Computed values

r2SCAN meta-GGA gives CoTiVO₄ (space group Cm, No. 8) a volume of 10.3 Å³ per atom.
r2SCAN meta-GGA predicts that SnSi₆C₂Ge₅ (space group R3m, No. 160) (at 4.5 GPa) has a volume of 18.1 Å³ per atom.